Computed values

Within PBE, the Cr(Ni) defect in Ni2AlO4 in I4_1/amd, no. 141 (sublattice concentration 1/8) (remark: not the ground state) is found to have a lattice parameter a of 5.763 Å, a c-axis length of 8.256 Å, an average nearest-neighbor distance at the 6-coordinate dopant site of 1.977 Å and a relative change in volume per atom of 0.506 %.
Within PBE, TiMoSi2 in Pmn21 is found to have a lattice parameter a of 3.964 Å, a b of 6.064 Å, a c-axis length of 4.854 Å, a crystallographic density Dx of 5.693 g/cm³, an average nearest-neighbor distance of 2.520 Å and a shortest nearest-neighbor distance of 2.507 Å.
ordered CdSe0.5Te0.5 in P3m1, no. 156 was studied in PBE, where its lattice parameter a equals 4.518 Å, its c-axis length equals 7.395 Å, its crystallographic density Dx equals 5.481 g/cm³, its average nearest-neighbor distance equals 2.725 Å and its shortest nearest-neighbor distance equals 2.679 Å.
Within r²SCAN, the N(S) defect in rock-salt scandium monosulfide in Fm-3m, no. 225 (sublattice concentration 1/16) is found to have a lattice parameter a of 5.185 Å, an average nearest-neighbor distance at the 6-coordinate dopant site of 2.311 Å and a relative change in volume per atom of -1.878 %.